Calculated properties

Cd3SrC4N8 [R-3m, No. 166] by HSE06 (remark: doubtful: it includes the strain energy of another functional's geometry) → energy of mixing from CdCN2 and SrCN2 in the R-3m structure 14.80 meV/atom